{"compound": "AlPbAtO₆", "space_group": "P312, trigonal", "method": "r²SCAN shifted to the HSE06 gap", "refractive index at 589 nm (E ⊥ c)": 2.71, "refractive index at 589 nm for light polarized along c": 2.43}
{"compound": "C₈H₁₆N₄S₂", "space_group": "C2/c, monoclinic", "method": "r²SCAN+rVV10 shifted to the HSE06 gap", "principal refractive index at 589 nm (axis inclined 31° to c)": 1.66, "refractive index at 589 nm in a direction 17° from the a axis": 1.80, "refractive index along the b axis at 589 nm": 1.98}
{"compound": "DySm₂Tl₃S₆", "space_group": "C2/m, monoclinic", "method": "r²SCAN+rVV10 shifted to the HSE06 gap", "refractive index along the b axis at 589 nm": 2.76, "refractive index n along [100] at λ = 589 nm": 2.76, "refractive index at 589 nm normal to the ab plane": 2.83}
{"compound": "NZP-type KZr₂As₃O₁₂", "method": "r²SCAN shifted to the HSE06 gap", "refractive index at 589 nm (E ⊥ c)": 1.70, "refractive index at 589 nm for light polarized along c": 1.72}
{"compound": "C₁₅H₇NO₃S", "space_group": "P1̄, triclinic", "method": "r²SCAN+rVV10 shifted to the HSE06 gap", "index of refraction at 589 nm along a principal axis tilted 18° from b": 1.59, "refractive index at 589 nm in a direction 16° from the a axis": 2.28, "principal refractive index at 589 nm (axis inclined 35° to c)": 2.88}
{"compound": "CsPbAsCl6", "space_group": "P312", "method": "r²SCAN+rVV10 shifted to the HSE06 gap", "refractive index at 589 nm (E ⊥ c)": 1.97, "refractive index at 589 nm for light polarized along c": 1.94}
{"compound": "BaMnO₄B", "space_group": "Pnma, orthorhombic", "method": "r²SCAN+U shifted to the HSE06 gap", "refractive index n along [100] at λ = 589 nm": 1.85, "refractive index along the b axis at 589 nm": 2.00, "refractive index at 589 nm for light polarized along c": 1.97}
{"compound": "Ag₆SeSCl₂", "space_group": "P1, triclinic", "method": "r²SCAN shifted to the HSE06 gap", "refractive index at 589 nm in a direction 22° from the a axis": 2.67, "index of refraction at 589 nm along a principal axis tilted 21° from b": 2.86, "principal refractive index at 589 nm (axis inclined 38° to c)": 2.88}
{"compound": "URa₂O₃N", "space_group": "Immm, orthorhombic", "method": "r²SCAN shifted to the HSE06 gap", "refractive index n along [100] at λ = 589 nm": 2.29, "refractive index along the b axis at 589 nm": 2.07, "refractive index at 589 nm for light polarized along c": 2.10}
{"compound": "Hg2BrCl", "space_group": "I4mm", "method": "r²SCAN+rVV10 shifted to the HSE06 gap", "refractive index at 589 nm (E ⊥ c)": 2.19, "refractive index at 589 nm for light polarized along c": 2.92}
{"compound": "SrNaRbBr₄", "space_group": "P2₁/m, monoclinic", "method": "r²SCAN+rVV10 shifted to the HSE06 gap", "refractive index along the b axis at 589 nm": 1.69, "refractive index at 589 nm in a direction 21° from the a axis": 1.70, "principal refractive index at 589 nm (axis inclined 32° to c)": 1.71}
{"compound": "HfS₂ (hafnium disulfide)", "space_group": "P6₃/mmc, hexagonal", "observed": "HfS2 (P-3m1): refractive index = 2.49", "method": "r²SCAN+rVV10 shifted to the HSE06 gap", "refractive index at 589 nm (E ⊥ c)": 3.08, "refractive index at 589 nm for light polarized along c": 2.62}
{"compound": "BaH₂SiP₄O₁₄", "space_group": "P1̄, triclinic", "method": "r²SCAN shifted to the HSE06 gap", "index of refraction at 589 nm along a principal axis tilted 21° from b": 1.59, "principal refractive index at 589 nm (axis inclined 41° to c)": 1.61, "refractive index at 589 nm in a direction 21° from the a axis": 1.63}
{"compound": "Fe₂K₃Se₄", "space_group": "Pnma, orthorhombic", "method": "r²SCAN+rVV10 shifted to the HSE06 gap", "refractive index n along [100] at λ = 589 nm": 2.28, "refractive index along the b axis at 589 nm": 2.68, "refractive index at 589 nm for light polarized along c": 2.28}
{"compound": "C₅H₆N₂O₄", "space_group": "P1̄, triclinic", "method": "r²SCAN+rVV10 shifted to the HSE06 gap", "refractive index at 589 nm in a direction 31° from the a axis": 1.45, "index of refraction at 589 nm along a principal axis tilted 14° from b": 1.71, "principal refractive index at 589 nm (axis inclined 39° to c)": 1.82}
{"compound": "C₁₂H₁₀Cl₂HgN₂", "space_group": "P1̄, triclinic", "method": "r²SCAN+rVV10 shifted to the HSE06 gap", "refractive index at 589 nm in a direction 32° from the a axis": 1.71, "index of refraction at 589 nm along a principal axis tilted 15° from b": 2.01, "principal refractive index at 589 nm (axis inclined 31° to c)": 2.50}